Calculated properties

Compound & Space group & System & Method & Remark & Result \\
\hline
Ge$_2$Sb$_2$Te$_5$ & Cm, no. 8 & - & HSE06 + SOC & - & undoped Seebeck coefficient α at 300 K (scattering rate ∝ DOS) -53 μV/K; undoped Seebeck coefficient α at 600 K (scattering rate ∝ DOS) -52 μV/K; undoped Seebeck coefficient α at 900 K (scattering rate ∝ DOS) -52 μV/K \\
Dy$_3$WO$_6$(BO$_3$) & P6$_3$, no. 173 & 600 K & r2SCAN & - & frequency ω at which the normalized cumulative κ$_L$ of 100 nm grains reaches 50% 54 1/cm; frequency ω at which the normalized cumulative κ$_L$ of 100 nm grains reaches 90% 313 1/cm \\
RhSbAs & P21/c & electrons & HSE06 + SOC & - & Seebeck coefficient at 900 K and a carrier concentration of 1e+18 cm⁻³ 42 μV/K; Seebeck coefficient at 900 K and a carrier concentration of 1e+19 cm⁻³ -285 μV/K; Seebeck coefficient at 900 K and a carrier concentration of 1e+20 cm⁻³ -307 μV/K; Seebeck coefficient at 900 K and a carrier concentration of 1e+21 cm⁻³ -154 μV/K \\
6H-RbZnF$_3$ & - & hole carriers & HSE06 + SOC & The holes are so heavy that they may hop rather than move in bands, which the calculation assumes & (PF/τ)_max (300 K) 20 ×10¹⁰ W/(m K² s); (PF/τ)_max (600 K) 23 ×10¹⁰ W/(m K² s); (PF/τ)_max (900 K) 23 ×10¹⁰ W/(m K² s) \\